We ran PET-MAD-S 1.6 (machine-learned potential) on TiZrN2 in P4/mmm (pressure: 2 GPa) (remark: without LO-TO splitting) and found that its highest zone-center phonon is 549 cm⁻¹.
We ran DFT (LDA) on CrNiCl3Br3 in R3 and found that its density of states within about 0.2 eV of the Fermi level is 0.793 states/eV per atom, its spin polarisation near the Fermi level is -58.84 % and its largest spin moment on one atom is 2.479 μB.